Relaxed structures from a DFT study of Cu(P(CH3)3)Cp adsorbed on Al-terminated θ-CuAl2(001) precovered with 2.7 CH3CH(CH2)CH3 per nm²

They can include metastable forms and reference structures, such as a clean host or a free molecule. Learned potentials proposed many of the starting structures, and made any amorphous part.

A slab (Al80C28Cu31H59P), relaxed in rev-vdW-DF2 with the first 60 atoms held:
199
Lattice="13.5152 0 0 0 13.5152 0 0 0 30" pbc="T T F"
Al 2.275 0.068 6
Al 5.474 0.428 6
Al 13.447 2.275 6
Al 3.131 2.635 6
Al 7.681 2.771 6
Al 10.88 3.131 6
Al 5.338 4.978 6
Al 8.537 5.338 6
Al 13.087 5.474 6
Al 2.771 5.834 6
Al 10.744 7.681 6
Al 0.428 8.041 6
Al 4.978 8.177 6
Al 8.177 8.537 6
Al 2.635 10.384 6
Al 5.834 10.744 6
Al 10.384 10.88 6
Al 0.068 11.24 6
Al 8.041 13.087 6
Al 11.24 13.447 6
Cu 0 0 7.218
Cu 9.461 1.352 7.218
Cu 5.406 2.703 7.218
Cu 1.352 4.055 7.218
Cu 10.812 5.406 7.218
Cu 6.758 6.758 7.218
Cu 2.703 8.109 7.218
Cu 12.164 9.461 7.218
Cu 8.109 10.812 7.218
Cu 4.055 12.164 7.218
Al 3.987 0.924 8.435
Al 7.186 1.284 8.435
Al 11.736 1.419 8.435
Al 1.419 1.779 8.435
Al 9.393 3.627 8.435
Al 12.591 3.987 8.435
Al 3.627 4.122 8.435
Al 6.826 4.482 8.435
Al 1.284 6.33 8.435
Al 4.482 6.69 8.435
Al 9.033 6.826 8.435
Al 12.232 7.186 8.435
Al 6.69 9.033 8.435
Al 9.889 9.393 8.435
Al 0.924 9.529 8.435
Al 4.122 9.889 8.435
Al 12.096 11.736 8.435
Al 1.779 12.096 8.435
Al 6.33 12.232 8.435
Al 9.529 12.591 8.435
Cu 0 0 9.653
Cu 9.461 1.352 9.653
Cu 5.406 2.703 9.653
Cu 1.352 4.055 9.653
Cu 10.812 5.406 9.653
Cu 6.758 6.758 9.653
Cu 2.703 8.109 9.653
Cu 12.164 9.461 9.653
Cu 8.109 10.812 9.653
Cu 4.055 12.164 9.653
Al 2.313 0.121 10.742
Al 5.822 10.648 10.729
Al 3.151 2.657 10.803
Al 7.691 2.783 10.826
Al 5.295 5.006 10.785
Al 8.542 5.327 10.785
Al 13.078 5.441 10.833
Al 2.763 5.849 10.821
Al 0.397 7.98 10.778
Al 8.165 8.507 10.837
Al 2.632 10.379 10.825
Al 10.414 10.935 10.847
Al 0.087 11.237 10.761
Al 7.983 13.103 10.77
Al 5.406 0.443 10.916
Al 13.429 2.296 10.923
Al 10.922 3.138 10.908
Al 10.772 7.655 10.873
Al 4.956 8.114 10.857
Al 11.258 13.438 10.9
Cu 0.078 0.019 12.053
Cu 1.372 4.055 12.124
Cu 2.718 8.104 12.146
Cu 12.16 9.447 12.133
Cu 8.107 10.745 12.066
Cu 4.06 12.146 12.124
Cu 9.5 1.349 12.175
Cu 5.375 2.675 12.179
Cu 10.874 5.431 12.165
Cu 6.676 6.823 12.175
Al 1.711 1.71 12.972
Al 3.702 4.361 13.007
Al 6.862 4.509 12.986
Al 1.099 6.411 13.014
Al 9.854 9.24 12.973
Al 0.957 9.569 13.007
Al 4.415 9.811 12.977
Al 1.819 12.091 13.045
Al 6.343 12.129 13.028
Al 7.11 1.158 13.059
Al 9.375 3.721 13.14
Al 8.97 6.735 13.103
Al 9.293 12.585 13.165
Al 11.778 1.224 13.268
Al 12.565 11.621 13.265
Al 12.73 4.212 13.359
Al 4.161 0.774 13.567
Al 4.475 6.943 13.558
Al 12.041 7.312 13.571
Al 7.046 8.981 13.588
Cu 8.957 1.703 14.609
C 11.689 12.309 14.933
C 10.151 12.149 14.968
C 11.865 0.321 15.143
H 1.646 3.093 15.32
C 12.445 3.891 15.341
H 0.198 9.383 15.318
H 9.801 11.147 15.264
H 7.432 10.648 15.378
H 12.064 2.869 15.502
H 11.585 4.556 15.541
C 4.81 6.998 15.55
H 2.816 9.053 15.522
C 7.223 9.567 15.53
H 4.159 11.925 15.506
C 4.535 0.545 15.552
H 12.84 0.6 15.571
C 11.757 7.366 15.585
H 5.758 7.541 15.645
H 1.931 13.145 15.598
H 5.632 0.599 15.681
H 6.62 4.582 15.695
H 5.054 5.94 15.757
H 2.034 6.609 15.79
H 10.736 6.977 15.766
H 12.122 11.778 15.811
H 5.668 3.079 15.858
C 9.705 13.244 15.867
C 10.685 0.687 15.972
H 12.447 6.598 15.979
H 7.946 6.912 16.046
H 11.302 9.443 16.013
H 6.211 9.537 15.973
H 4.111 1.422 16.081
H 0.502 5.145 16.118
H 9.236 9.056 16.092
C 4.006 12.771 16.208
C 1.153 3.115 16.307
C 6.457 3.689 16.316
P 8.03 2.762 16.423
C 0.048 4.168 16.358
H 9.314 4.827 16.403
C 11.962 8.646 16.41
C 13.4 9.146 16.351
H 4.266 9.607 16.392
H 8.747 13.231 16.388
H 0.745 2.108 16.503
C 3.4 8.931 16.452
C 2.506 12.867 16.5
H 10.664 1.553 16.636
C 3.834 7.476 16.631
C 8.229 9.022 16.551
C 2.63 6.545 16.719
H 0.571 8.377 16.733
H 2.947 5.497 16.836
C 7.955 7.567 16.935
H 0.027 10.063 16.946
H 2.103 11.913 16.876
H 1.933 3.309 17.062
C 9.128 4.041 17.149
H 2.312 0.132 17.256
H 6.142 4.018 17.319
H 2.769 9.267 17.29
H 5.842 12.268 17.282
H 10.094 3.604 17.433
H 6.977 7.469 17.434
C 4.773 12.437 17.493
H 6.97 0.921 17.631
H 1.967 6.799 17.562
H 8.722 7.186 17.628
H 4.366 7.417 17.606
H 8.529 10.942 17.555
C 12.997 4.256 17.782
C 8.244 9.908 17.805
C 7.726 1.679 17.879
H 12.216 5.029 17.857
C 11.603 8.411 17.884
H 8.657 4.491 18.037
H 10.589 8.005 17.997
H 4.38 11.527 17.977
H 12.553 3.289 18.08
H 8.654 1.171 18.176
H 4.691 13.266 18.217
H 12.304 7.683 18.327
H 7.239 9.937 18.259
H 0.272 4.497 18.512
H 11.669 9.343 18.47
H 8.95 9.537 18.565
H 7.362 2.282 18.725

A slab (Al80C28Cu31H59P), relaxed in rev-vdW-DF2 with the first 60 atoms held:
199
Lattice="13.5152 0 0 0 13.5152 0 0 0 30" pbc="T T F"
Al 2.275 0.068 6
Al 5.474 0.428 6
Al 13.447 2.275 6
Al 3.131 2.635 6
Al 7.681 2.771 6
Al 10.88 3.131 6
Al 5.338 4.978 6
Al 8.537 5.338 6
Al 13.087 5.474 6
Al 2.771 5.834 6
Al 10.744 7.681 6
Al 0.428 8.041 6
Al 4.978 8.177 6
Al 8.177 8.537 6
Al 2.635 10.384 6
Al 5.834 10.744 6
Al 10.384 10.88 6
Al 0.068 11.24 6
Al 8.041 13.087 6
Al 11.24 13.447 6
Cu 0 0 7.218
Cu 9.461 1.352 7.218
Cu 5.406 2.703 7.218
Cu 1.352 4.055 7.218
Cu 10.812 5.406 7.218
Cu 6.758 6.758 7.218
Cu 2.703 8.109 7.218
Cu 12.164 9.461 7.218
Cu 8.109 10.812 7.218
Cu 4.055 12.164 7.218
Al 3.987 0.924 8.435
Al 7.186 1.284 8.435
Al 11.736 1.419 8.435
Al 1.419 1.779 8.435
Al 9.393 3.627 8.435
Al 12.591 3.987 8.435
Al 3.627 4.122 8.435
Al 6.826 4.482 8.435
Al 1.284 6.33 8.435
Al 4.482 6.69 8.435
Al 9.033 6.826 8.435
Al 12.232 7.186 8.435
Al 6.69 9.033 8.435
Al 9.889 9.393 8.435
Al 0.924 9.529 8.435
Al 4.122 9.889 8.435
Al 12.096 11.736 8.435
Al 1.779 12.096 8.435
Al 6.33 12.232 8.435
Al 9.529 12.591 8.435
Cu 0 0 9.653
Cu 9.461 1.352 9.653
Cu 5.406 2.703 9.653
Cu 1.352 4.055 9.653
Cu 10.812 5.406 9.653
Cu 6.758 6.758 9.653
Cu 2.703 8.109 9.653
Cu 12.164 9.461 9.653
Cu 8.109 10.812 9.653
Cu 4.055 12.164 9.653
Al 5.016 8.284 10.721
Al 7.98 13.088 10.743
Al 5.453 0.419 10.78
Al 13.389 2.297 10.836
Al 3.105 2.575 10.799
Al 7.67 2.78 10.844
Al 8.555 5.309 10.79
Al 13.1 5.446 10.835
Al 2.806 5.837 10.814
Al 10.756 7.678 10.819
Al 0.435 8.025 10.816
Al 8.242 8.52 10.775
Al 2.607 10.428 10.764
Al 0.077 11.259 10.773
Al 11.223 13.448 10.825
Al 10.891 3.115 10.88
Al 5.356 4.985 10.872
Al 10.362 10.829 10.891
Al 5.867 10.853 10.93
Al 2.231 13.511 10.943
Cu 9.428 1.343 12.107
Cu 5.428 2.751 12.143
Cu 1.34 4.061 12.119
Cu 6.802 6.715 12.084
Cu 2.674 8.175 12.08
Cu 8.103 10.745 12.146
Cu 13.452 0.06 12.188
Cu 10.914 5.361 12.173
Cu 12.158 9.45 12.153
Cu 4.044 12.181 12.2
Al 7.065 1.005 12.964
Al 1.486 1.809 13.047
Al 9.227 3.689 13.006
Al 9.11 6.933 12.967
Al 12.483 7.206 13.014
Al 6.671 8.963 13.031
Al 1.03 9.873 12.987
Al 4.178 9.869 13.007
Al 12.026 11.707 13.028
Al 9.44 12.532 13.02
Al 3.993 0.975 13.085
Al 3.651 4.197 13.092
Al 4.562 6.9 13.062
Al 1.614 6.307 13.285
Al 6.731 4.569 13.382
Al 11.42 0.8 13.541
Al 9.927 9.441 13.531
Al 12.912 4.593 13.595
Al 6.271 11.992 13.569
Al 1.822 12.421 13.609
Cu 3.554 5.83 15.025
H 9.01 0.817 15.346
C 11.123 1.356 15.448
H 6.901 2.441 15.428
H 11.199 2.453 15.414
H 1.954 3.775 15.469
H 10.642 6.939 15.456
C 10.008 9.752 15.539
H 6.627 10.384 15.55
H 13.051 11.347 15.509
C 6.53 11.485 15.515
C 12.745 4.407 15.604
C 6.696 4.684 15.585
H 7.736 5.025 15.61
H 8.108 7.639 15.584
H 0.85 8.447 15.611
H 3.597 9.467 15.599
C 1.869 12.872 15.591
H 5.185 0.39 15.743
H 10.996 10.208 15.729
H 9.266 10.544 15.737
H 7.543 11.874 15.739
H 1.282 0.282 15.756
C 6.311 3.299 15.751
H 11.663 4.314 15.809
H 2.916 13.141 15.817
H 13.448 2.375 15.892
H 13.015 5.411 15.982
C 9.792 0.965 16.124
H 11.965 1.009 16.07
C 5.653 5.471 16.208
C 5.057 3.251 16.334
H 1.845 10.827 16.269
H 10.333 12.368 16.257
C 0.019 3.353 16.399
C 10.811 7.489 16.4
H 11.837 7.888 16.372
H 4.558 11.582 16.379
H 4.464 2.362 16.527
H 9.203 3.036 16.54
C 1.5 3.687 16.471
H 5.762 6.527 16.453
C 3.808 8.931 16.538
C 13.391 11.623 16.524
P 2.821 7.394 16.591
C 1.099 8.008 16.59
C 8.368 8.072 16.568
C 9.797 8.619 16.565
H 4.881 8.692 16.553
C 1.391 11.79 16.572
C 5.575 11.947 16.619
C 4.659 4.583 16.656
C 5.515 13.468 16.701
H 0.419 7.163 16.771
H 7.64 8.87 16.785
H 12.89 12.565 16.798
H 6.511 0.37 16.924
C 9.943 13.172 16.897
H 2.062 2.92 17.027
H 1.636 4.653 16.987
C 9.29 2.07 17.062
H 10.746 6.757 17.222
H 13.035 10.84 17.215
H 3.818 4.815 17.302
H 8.246 7.279 17.325
H 8.984 12.835 17.322
H 0.955 8.766 17.375
H 3.564 9.585 17.389
H 4.824 0.292 17.489
H 8.3 1.826 17.481
H 9.968 9.061 17.569
H 10.651 13.307 17.733
H 11.923 2.945 17.823
C 12.989 3.204 17.823
H 9.983 2.201 17.908
H 6.035 10.276 17.968
C 5.982 11.375 17.985
C 1.837 12.093 18.008
H 2.931 12.184 18.079
H 6.979 11.748 18.271
H 1.4 13.047 18.349
H 0.018 2.424 18.382
H 13.103 4.155 18.372
C 3.019 6.944 18.367
H 2.393 6.077 18.623
H 4.067 6.698 18.585
H 1.51 11.307 18.712
H 5.275 11.671 18.778
H 2.714 7.797 18.992

A slab (Al80C28Cu31H59P), relaxed in rev-vdW-DF2 with the first 60 atoms held:
199
Lattice="13.5152 0 0 0 13.5152 0 0 0 30" pbc="T T F"
Al 2.275 0.068 6
Al 5.474 0.428 6
Al 13.447 2.275 6
Al 3.131 2.635 6
Al 7.681 2.771 6
Al 10.88 3.131 6
Al 5.338 4.978 6
Al 8.537 5.338 6
Al 13.087 5.474 6
Al 2.771 5.834 6
Al 10.744 7.681 6
Al 0.428 8.041 6
Al 4.978 8.177 6
Al 8.177 8.537 6
Al 2.635 10.384 6
Al 5.834 10.744 6
Al 10.384 10.88 6
Al 0.068 11.24 6
Al 8.041 13.087 6
Al 11.24 13.447 6
Cu 0 0 7.218
Cu 9.461 1.352 7.218
Cu 5.406 2.703 7.218
Cu 1.352 4.055 7.218
Cu 10.812 5.406 7.218
Cu 6.758 6.758 7.218
Cu 2.703 8.109 7.218
Cu 12.164 9.461 7.218
Cu 8.109 10.812 7.218
Cu 4.055 12.164 7.218
Al 3.987 0.924 8.435
Al 7.186 1.284 8.435
Al 11.736 1.419 8.435
Al 1.419 1.779 8.435
Al 9.393 3.627 8.435
Al 12.591 3.987 8.435
Al 3.627 4.122 8.435
Al 6.826 4.482 8.435
Al 1.284 6.33 8.435
Al 4.482 6.69 8.435
Al 9.033 6.826 8.435
Al 12.232 7.186 8.435
Al 6.69 9.033 8.435
Al 9.889 9.393 8.435
Al 0.924 9.529 8.435
Al 4.122 9.889 8.435
Al 12.096 11.736 8.435
Al 1.779 12.096 8.435
Al 6.33 12.232 8.435
Al 9.529 12.591 8.435
Cu 0 0 9.653
Cu 9.461 1.352 9.653
Cu 5.406 2.703 9.653
Cu 1.352 4.055 9.653
Cu 10.812 5.406 9.653
Cu 6.758 6.758 9.653
Cu 2.703 8.109 9.653
Cu 12.164 9.461 9.653
Cu 8.109 10.812 9.653
Cu 4.055 12.164 9.653
Al 2.307 0.124 10.749
Al 5.819 10.646 10.733
Al 3.152 2.659 10.819
Al 7.696 2.778 10.822
Al 5.31 5.002 10.761
Al 8.547 5.316 10.778
Al 13.083 5.429 10.846
Al 2.772 5.857 10.819
Al 0.39 7.981 10.764
Al 4.955 8.113 10.848
Al 8.159 8.503 10.838
Al 2.608 10.386 10.812
Al 0.07 11.24 10.768
Al 7.984 13.102 10.773
Al 5.404 0.446 10.917
Al 13.436 2.302 10.919
Al 10.922 3.131 10.883
Al 10.77 7.652 10.879
Al 10.405 10.939 10.857
Al 11.26 13.447 10.925
Cu 0.069 0.025 12.057
Cu 1.397 4.077 12.13
Cu 2.707 8.106 12.129
Cu 12.139 9.447 12.137
Cu 8.086 10.74 12.075
Cu 4.041 12.16 12.127
Cu 9.491 1.339 12.169
Cu 5.383 2.683 12.174
Cu 10.899 5.421 12.172
Cu 6.666 6.802 12.184
Al 4.363 9.83 12.943
Al 1.684 1.721 12.985
Al 3.767 4.432 12.978
Al 6.912 4.482 12.972
Al 1.06 6.44 13.003
Al 9.828 9.236 12.98
Al 0.931 9.545 13.022
Al 1.795 12.074 13.043
Al 6.326 12.143 13.023
Al 7.11 1.17 13.063
Al 8.976 6.722 13.084
Al 9.449 3.703 13.161
Al 9.253 12.592 13.193
Al 11.781 1.304 13.278
Al 12.531 11.631 13.261
Al 12.754 4.159 13.404
Al 6.99 8.952 13.549
Al 4.15 0.808 13.554
Al 4.521 7.07 13.616
Al 12.011 7.314 13.587
Cu 8.956 1.716 14.613
C 11.669 12.332 14.931
C 10.13 12.183 14.993
C 11.868 0.343 15.13
H 1.949 3.489 15.239
H 9.776 11.19 15.313
C 12.692 3.952 15.426
H 3.087 6.32 15.449
H 0.028 9.386 15.45
H 7.25 10.57 15.436
C 4.527 0.592 15.539
C 7.04 9.481 15.501
H 4.076 11.989 15.494
H 12.848 0.61 15.556
C 4.079 6.807 15.584
C 11.619 7.339 15.581
H 3.751 9.685 15.555
H 1.896 13.287 15.599
H 5.626 0.614 15.666
H 12.518 2.885 15.658
H 11.749 4.467 15.689
H 6.628 4.653 15.663
H 10.599 6.924 15.698
H 7.844 6.823 15.766
H 2.229 8.796 15.751
H 12.111 11.801 15.804
H 5.665 3.163 15.879
H 4.741 5.988 15.922
H 5.996 9.413 15.854
C 9.707 13.297 15.88
C 10.698 0.733 15.962
H 0.627 5.466 15.994
H 12.3 6.582 16.007
H 11.103 9.404 15.993
H 4.131 1.486 16.06
H 9.009 8.978 16.198
C 3.958 12.837 16.2
C 1.545 3.546 16.264
C 6.472 3.773 16.306
C 0.317 4.455 16.331
C 3.159 9.08 16.264
P 8.027 2.809 16.408
H 9.38 4.832 16.385
C 11.745 8.613 16.429
H 8.759 13.295 16.419
C 7.967 8.858 16.548
C 13.179 9.128 16.46
C 2.464 12.988 16.499
H 10.695 1.61 16.611
H 1.283 2.521 16.58
C 7.711 7.362 16.722
C 3.927 7.841 16.71
H 2.351 3.91 16.922
H 0.334 8.354 16.87
H 2.026 12.051 16.878
H 4.93 8.167 17.035
C 9.172 4.051 17.13
H 6.683 7.17 17.067
H 2.895 9.729 17.115
H 13.282 10.031 17.084
H 2.303 0.26 17.256
H 6.181 4.124 17.309
H 5.786 12.278 17.258
H 10.126 3.58 17.405
H 8.4 6.92 17.459
C 4.722 12.47 17.477
H 6.926 0.996 17.621
H 2.223 6.872 17.667
C 13.353 4.566 17.786
H 8.089 10.657 17.783
C 7.693 1.742 17.87
H 12.482 5.234 17.874
C 3.246 7.195 17.926
H 10.285 7.92 17.91
C 11.289 8.362 17.873
C 7.828 9.591 17.89
H 4.313 11.562 17.949
H 8.726 4.513 18.024
H 8.61 1.221 18.176
H 13.056 3.571 18.162
H 6.786 9.539 18.248
H 4.663 13.29 18.213
H 3.799 6.304 18.263
H 0.633 4.95 18.445
H 11.982 7.66 18.368
H 11.277 9.295 18.461
H 7.334 2.356 18.71
H 8.477 9.16 18.667
H 3.176 7.897 18.772

A slab (Al80C28Cu31H59P), relaxed in rev-vdW-DF2 with the first 60 atoms held:
199
Lattice="13.5152 0 0 0 13.5152 0 0 0 30" pbc="T T F"
Al 2.275 0.068 6
Al 5.474 0.428 6
Al 13.447 2.275 6
Al 3.131 2.635 6
Al 7.681 2.771 6
Al 10.88 3.131 6
Al 5.338 4.978 6
Al 8.537 5.338 6
Al 13.087 5.474 6
Al 2.771 5.834 6
Al 10.744 7.681 6
Al 0.428 8.041 6
Al 4.978 8.177 6
Al 8.177 8.537 6
Al 2.635 10.384 6
Al 5.834 10.744 6
Al 10.384 10.88 6
Al 0.068 11.24 6
Al 8.041 13.087 6
Al 11.24 13.447 6
Cu 0 0 7.218
Cu 9.461 1.352 7.218
Cu 5.406 2.703 7.218
Cu 1.352 4.055 7.218
Cu 10.812 5.406 7.218
Cu 6.758 6.758 7.218
Cu 2.703 8.109 7.218
Cu 12.164 9.461 7.218
Cu 8.109 10.812 7.218
Cu 4.055 12.164 7.218
Al 3.987 0.924 8.435
Al 7.186 1.284 8.435
Al 11.736 1.419 8.435
Al 1.419 1.779 8.435
Al 9.393 3.627 8.435
Al 12.591 3.987 8.435
Al 3.627 4.122 8.435
Al 6.826 4.482 8.435
Al 1.284 6.33 8.435
Al 4.482 6.69 8.435
Al 9.033 6.826 8.435
Al 12.232 7.186 8.435
Al 6.69 9.033 8.435
Al 9.889 9.393 8.435
Al 0.924 9.529 8.435
Al 4.122 9.889 8.435
Al 12.096 11.736 8.435
Al 1.779 12.096 8.435
Al 6.33 12.232 8.435
Al 9.529 12.591 8.435
Cu 0 0 9.653
Cu 9.461 1.352 9.653
Cu 5.406 2.703 9.653
Cu 1.352 4.055 9.653
Cu 10.812 5.406 9.653
Cu 6.758 6.758 9.653
Cu 2.703 8.109 9.653
Cu 12.164 9.461 9.653
Cu 8.109 10.812 9.653
Cu 4.055 12.164 9.653
Al 8.219 8.543 10.734
Al 2.267 0.09 10.819
Al 5.479 0.414 10.798
Al 13.422 2.287 10.823
Al 3.127 2.657 10.828
Al 7.666 2.761 10.799
Al 8.527 5.29 10.814
Al 13.121 5.544 10.773
Al 2.839 5.822 10.834
Al 10.743 7.707 10.771
Al 4.988 8.185 10.819
Al 2.612 10.376 10.759
Al 0.083 11.209 10.763
Al 8.004 13.088 10.798
Al 11.21 13.36 10.769
Al 10.864 3.124 10.883
Al 5.318 4.97 10.886
Al 0.467 8.119 10.922
Al 5.863 10.793 10.887
Al 10.363 10.794 10.904
Cu 9.431 1.39 12.138
Cu 5.34 2.704 12.146
Cu 1.396 4.074 12.102
Cu 10.788 5.37 12.12
Cu 6.742 6.721 12.129
Cu 4.047 12.171 12.143
Cu 0.032 13.48 12.101
Cu 2.734 8.085 12.175
Cu 12.168 9.445 12.171
Cu 8.124 10.847 12.162
Al 9.107 7.073 12.883
Al 3.756 0.902 13.012
Al 7.096 1.111 12.976
Al 7.012 4.363 13.005
Al 1.232 6.321 13.033
Al 12.25 7.131 13.035
Al 6.754 9.052 13.019
Al 4.196 9.913 12.999
Al 1.669 11.755 12.979
Al 11.705 1.323 13.059
Al 12.624 4.031 13.098
Al 12.091 11.739 13.054
Al 9.565 12.627 13.078
Al 1.127 1.856 13.295
Al 9.537 3.594 13.439
Al 3.379 3.563 13.518
Al 4.72 7.233 13.508
Al 6.244 12.132 13.529
Al 0.828 9.226 13.614
Al 9.999 9.722 13.555
Cu 12.73 2.447 15
H 9.451 5.989 15.398
H 10.522 8.16 15.407
C 3.785 3.791 15.474
H 1.295 5.176 15.494
C 4.736 7.334 15.521
C 9.955 9.11 15.491
C 6.326 11.708 15.512
H 7.113 1.069 15.642
H 4.464 4.649 15.597
H 6.924 5.62 15.565
H 6.755 8.128 15.585
C 0.652 8.848 15.607
H 2.942 10.471 15.611
H 7.26 11.122 15.588
H 1.574 13.023 15.571
H 4.421 2.902 15.658
C 9.705 3.763 15.665
C 10.081 5.159 15.717
H 4.106 8.227 15.669
H 8.903 8.793 15.655
H 5.513 10.99 15.729
H 4.677 0.447 15.768
H 8.675 3.42 15.804
H 13.104 8.579 15.76
H 12.188 12.5 15.843
H 1.231 7.939 15.854
H 4.188 6.506 15.99
C 11.379 5.262 16.187
C 6.082 7.524 16.236
H 0.544 10.905 16.241
H 9.544 11.754 16.197
H 8.371 13.483 16.242
C 10.808 3.032 16.259
H 11.965 6.176 16.28
H 2.006 2.976 16.37
C 1.522 0.109 16.493
C 7.373 0.375 16.462
H 2.325 0.856 16.46
C 2.678 3.84 16.542
C 1.81 5.096 16.468
C 6.773 6.187 16.5
P 13.42 0.94 16.607
H 10.712 2.006 16.612
C 11.831 3.955 16.553
H 2.409 6.008 16.615
C 1.037 9.973 16.582
C 2.543 10.21 16.608
H 11.476 10.198 16.561
C 6.309 12.796 16.606
C 10.442 9.85 16.742
C 4.928 13.438 16.71
C 12.257 13.056 16.79
H 4.152 12.68 16.883
H 7.757 6.326 16.974
H 3.056 9.3 16.956
H 11.254 13.436 17.027
H 12.741 3.766 17.12
C 9.57 11.061 17.052
H 1.032 5.094 17.25
H 6.159 5.564 17.172
H 8.536 10.743 17.261
H 2.816 11.021 17.302
H 7.442 0.974 17.386
H 5.502 9.304 17.372
H 1.67 12.964 17.362
H 4.883 0.662 17.527
C 5.919 8.301 17.549
H 6.504 12.285 17.572
H 12.581 12.375 17.592
H 11.106 8.031 17.776
C 3.283 3.707 17.947
C 10.451 8.898 17.946
H 9.933 11.61 17.935
C 0.564 9.677 18.011
H 3.855 2.772 18.052
H 3.975 4.543 18.143
H 6.887 8.423 18.063
H 9.433 8.513 18.126
H 12.993 9.53 18.061
H 5.238 7.764 18.231
C 13.465 1.578 18.333
H 0.705 2.37 18.426
H 1.043 8.756 18.385
H 12.486 1.987 18.615
H 2.51 3.73 18.733
H 0.834 10.494 18.704
H 10.784 9.406 18.866
H 0.21 0.758 19.021
